Calculated properties

* hexagonal Zn2Ti3O8 [P6_3mc, No. 186]: DFT-r2SCAN average electron effective mass 2.80 m0
* monoclinic CoTeCl [C2/m, No. 12]: r2SCAN+rVV10 average electron effective mass 0.84 m0
* triclinic Ag2Pd(SO4)2 [P-1, No. 2]: DFT-r2SCAN average electron effective mass 7.40 m0
* orthorhombic BaLu2S4 [Pnma, No. 62]: DFT-r2SCAN average electron effective mass 0.47 m0
* C4H12AgNS5 [Cc]: r2SCAN+rVV10 average electron effective mass 2.20 m0
* triclinic V9Sb7O32 [P-1, No. 2]: r2SCAN+U average electron effective mass 9.40 m0
* Na4TiS4 [P-421c]: DFT-r2SCAN average electron effective mass 2.70 m0
* Tl2PdF4 [I4/mmm]: DFT-r2SCAN average electron effective mass 2.90 m0
* monoclinic zirconium dioxide [C2/m, No. 12]: DFT-r2SCAN average electron effective mass 2.60 m0
* monoclinic K3CaHP2O8 [C2/m, No. 12]: DFT-r2SCAN average electron effective mass 0.53 m0
* monoclinic K5OsO6 [C2/m, No. 12]: DFT-r2SCAN average electron effective mass 7.50 m0
* monoclinic Li4MnSi2O7 [Cc, No. 9]: r2SCAN+U average electron effective mass 0.55 m0